[r2SCAN+rVV10] amorphous Al2O3 with 7.2 OH/nm², reaction O-H* + Ru(tmm)(CO)3 → O-Ru(CO)3(tmm·H)* (Ru(tmm)(CO)3 = tricarbonyl(trimethylenemethane)ruthenium), 1.11 nm² surface unit cell (remark: one patch of a glass that a learned potential made; the slab has a lower form): length of the new H-C bond in the product = 1.09 Å, length of the new Ru-O bond in the product = 2.03 Å
[r2SCAN+rVV10] β-Si3N4(0001) with 6.0 OH and 6.0 NH per nm², reaction O-H* + Ru(PhEt)(Et-chd) → O-Ru(PhEt)(Et-chd·H)* (Ru(PhEt)(Et-chd) = (1-ethyl-1,4-cyclohexadiene)(ethylbenzene)ruthenium), 1.50 nm² cell (remark: the slab has a lower form): length of the new H-C bond in the product = 1.09 Å, length of the new Ru-O bond in the product = 2.25 Å
[r2SCAN+rVV10] otherwise hydrogen-covered 4H-SiC(11-20), reaction CH3* → CH2* + H* (decomposition of an adsorbed fragment; the group's H moves to a surface C atom that is bonded to its site) at two bonded surface atoms (Si-CH3 and bare C), surface cell area 1.07 nm²: H-C bond length of the newly formed bond in the product = 1.10 Å